Simulation summary

formula & symmetry & case & functional & result \\
\hline
barium iridium oxide Ba8IrO2 & P-1 & neutral interstitial O (O_{i}), 33-atom host supercell, chemical potentials taken from the elemental phases & r²SCAN+D3(BJ)-ATM & defect formation energy -5.06 eV \\
sinoite (Si2N2O) & - & Ir substituting for Si (IrSi), 1 out of 24 & HSE06 & substitution energy 8.37 eV \\